{"formula": "pristine (110) facet of GaP", "case": "reaction Zn (adatom) + Ga (top layer) → Zn (top layer) + Ga (adatom) (incorporation of an adatom), computational cell spanning 1.25 nm^2", "xc": "r2SCAN+rVV10", "remark": "not checked against measurements", "incorporation energy, negative if favourable [eV]": -0.27}
{"formula": "unpassivated clean GaSb(110) surface", "case": "reaction As (adatom) + Sb (top layer) → As (top layer) + Sb (adatom) (incorporation of an adatom), 1.58 nm² simulation cell", "xc": "RPBE//r2SCAN+rVV10", "remark": "not checked against measurements; includes a rearrangement of the surface", "incorporation energy (negative if favorable) [eV]": -0.28}